With ωB97X-D3(BJ), we obtain for the transition state for the gas-phase ligand-exchange reaction SiCl$_{4}$ + Al(CH$_{3}$)$_{3}$ → SiCl$_{3}$CH$_{3}$ + Al(CH$_{3}$)$_{2}$Cl (singlet path) a magnitude of the imaginary frequency of 200 cm-1 and a total Hirshfeld charge on the first reactant's atoms of 0.05 e.